Simulation summary

wurtzite gallium mononitride [P6_3mc, #186], substitutional magnesium impurity at the gallium site (Mg_Ga) | DD-RSH-CAM (remark: a charge may not be stable; this method missed its lab check) | E(0/+) - E_VBM: 0.09 eV | E_CBM - E(0/+): 3.54 eV; vs experiment: GaN (P63mc): defect level below the conduction band = 0.6 eV (for Mg, donor)
monoclinic hafnium(IV) oxide [P2_1/c, #14], lutetium–fluorine defect pair (Lu_Hf–F_O), charge -1, spin 1/2, on the O site with 3 Hf at a mean 2.08 Å, about C1 symmetry, nucleus: Hf with 6 O at 2.07 to 2.28 Å and 1 F at 2.16 Å, with the most spin | DD-PBE0 on HSE06 geometries | site spin magnetisation (Voronoi-cell integration): 0.278 electrons
amorphous indium gallium oxide with an atomic In:Ga ratio of 1:2, O atom (bonded to 1 In and 2 Ga at 1.85 to 2.15 Å), defect-free quenched configuration #5 | r²SCAN (remark: such values missed their lab check; a learned potential made the glass) | C_Q(¹⁷O): 5.57 MHz | EFG asymmetry parameter η: 0.76
an extra Ge atom in amorphous AlN, charge 0, mean over cells | r²SCAN (remark: a learned potential made the glass) | q_Bader(Ge) at the migration saddle: -0.30 e | saddle-point net spin moment for migration: 0.0 μB | shortest interatomic distance to Ge at the migration transition state: 1.91 Å | transition-state strain energy of the glass matrix for migration: 6.19 eV
clean (110)-oriented tungsten surface, one impact of a neutral 50 eV Ar atom, incident 30° off normal, on a line 0.55 Å from W at the top and 0.63 Å from W 2.1 Å below the top, slab at 0 K, depth measured down from the highest host atom, negative above it | r²SCAN molecular dynamics (remark: one trajectory, not a mean) | depth of the impinging particle after 0.8 fs of simulation time: -4.16 Å | depth of the impinging particle after 5 fs of simulation time: -3.59 Å | depth of the impinging particle after 9.2 fs of simulation time: -3.03 Å | depth of the impinging particle after 13.4 fs of simulation time: -2.47 Å | depth of the impinging particle after 17.6 fs of simulation time: -1.91 Å | depth of the impinging particle after 22.2 fs of simulation time: -1.37 Å
OsSi [Pm-3m], free-standing 1.52 nm diameter [100] nanowire, 42 atoms per repeat, as Os21Si21 | RPBE on rescaled r²SCAN geometries (remark: this method missed its lab check on elements' work functions) | workfunction ϕ: 4.62 eV
initially bare α-quartz SiO2(0001), closed by siloxane bridges, after replacing 7.0 O per nm² by S, reaction O(surface) + H2S(g) → S(surface) + H2O(g), lateral cell area of 1.44 nm² | HSE06//r²SCAN+rVV10 (remark: not checked against measurements) | average reaction energy from zero to this coverage: 1.25 eV | ΔE_r averaged over the coverage interval starting at 4.9 nm⁻² and ending at this coverage: 1.25 eV
amorphous phase of In-Ga-Zn-O with 1:3:2 cation stoichiometry, Ga atom (neighbours O at 1.86, 1.89 and 1.94 Å; H at 1.57 Å; nearest metal Ga at 2.78 Å; 1.57 Å from the defect) at an O vacancy holding one H (charge +1; as H on metal; the missing O was bonded to 2 Ga and 1 Zn; nearest metals Ga at 1.8 Å, Zn at 2.0 Å, Ga at 2.8 Å, Zn at 3.3 Å and Ga at 3.5 Å) | LAK ΔSCF on r²SCAN geometries (remark: not checked against measurements; a learned potential made the glass; includes a lasting rearrangement of the glass; without the cell's charged background, about 0.2 eV higher per unit of positive charge) | ΔBE(Ga 2p) relative to the Ga mean in the defect-free film: 0.27 eV
monoclinic (P21/c) Hf0.5Zr0.5O2 with La on 12.5% of the cation sites and Mo on 6.25% of the cation sites, stress-free, one quasi-random Hf13Zr13La4Mo2O64 cell | r²SCAN (remark: the monoclinic phase is strongly distorted) | mean static dielectric constant at fixed strain: 29.4 | ε_min^S (static, smallest principal value): 19.4 | intermediate principal static dielectric constant at constant strain: 32.0 | highest principal component of the static clamped-strain permittivity: 36.8
a bilayer of GaSe-type GaInTe2 (Te-In-Ga-Te from the bottom) on GaSe-type GaInTe2 (Te-Ga-In-Te from the bottom) sliding from AbbA BccB to AbbA CaaC stacking, sites lettered from the bottom, anions in capitals | LDA (remark: not checked against measurements; the LDA lacks long-range dispersion) | binding energy between the layers: 10.62 meV/Å^2
Pb2ZrTiO6 [R3m], Sr on Pb's site, on the 3a site with 9 O neighbours at a mean 2.77 Å | r²SCAN (remark: this charge state isn't settled) | d_min(Sr–O), q = +4: 2.58 Å | displacement of Sr from the lattice site in charge state +4: 0.22 Å
h-BN [P63/mmc], N on B's site next to N on B's site, at the measured lattice, charge -1, spin 1/2, about C1 symmetry, nucleus: B with 3 N at 1.43 to 1.44 Å, 2.43 Å from the atom with the most spin | HSE06 (remark: a lower, rearranged state exists; in a test radical the isotropic part was over 25% off the all-electron value) | a_iso(¹¹B): 13.8 MHz | b(¹¹B) (A∥ = a + 2b): 1.93 MHz
otherwise H-covered 3C-SiC(001)-2×1, reaction PH2* → PH* + H* (decomposition of an adsorbed fragment; the group's H moves to a surface Si atom that is bonded to its site) at the two atoms of one dimer (Si-PH2 and bare Si), 1.52 nm² slab cell | r²SCAN+rVV10 (remark: this method missed its lab check on barriers; the reference surface relaxed to a lower form) | E_a: 1.06 eV | reverse reaction barrier: 1.36 eV
bare (110)-oriented molybdenum surface, surface Mo atom (bonded to 10 Mo, and to Cl of the adsorbate; level with the adsorbate-free surface's top heavy atom; one of 10 alike) beside reacted WCl6 (split into Cl2W (on Mo) and 4 × Cl (on Mo)), coverage 0.89 × 10¹⁴ cm⁻² | PBEsol ΔSCF on r²SCAN+rVV10 geometries (remark: its lab check passed, but had no case like this; other products may be lower) | E_B(Mo 3d5/2) (E_F = 0, calibrated to one experimental line): 227.74 eV | molybdenum 3d5/2 core-electron binding energy shift (ΔCEBE) from the same level in the substrate: -0.16 eV
bare Pt(111) facet, reaction W(CO)5* → W(CO)4* + CO* (further dissociation; following W(CO)6 → W(CO)5* + CO*; the grafted W is bonded to four Pt of the surface), 1.07 nm² slab cell | rev-vdW-DF2//r²SCAN+rVV10 (remark: not checked against measurements; its electronic state is in doubt) | E_a: 0.21 eV | reverse reaction barrier: 0.11 eV
the gas-phase ion-pair formation e⁻ + VCl3(NHtBu) → VCl2(NHtBu)⁺ + Cl⁻ + e⁻ | r²SCAN-D4//ωB97X-D3(BJ) (remark: not checked against measurements) | thermodynamic threshold (T = 0 K): 7.69 eV